Calculated properties

Rb₂BaU₂O₇ in I4/mmm; HSE06; calculated direct band gap: 3.78 eV